Simulation summary

Within LDA, a bilayer of GaSe-type Ga2SSe (S-Ga-Ga-Se from the bottom) on GaS in AbbA BccB stacking (sites lettered from the bottom, anions in capitals, strained to a common lattice) (remark: not checked against measurements) is found to have a VB edge position relative to E_vac on the upper side of -5.807 eV and a CB edge position vs. top vacuum level of -3.965 eV.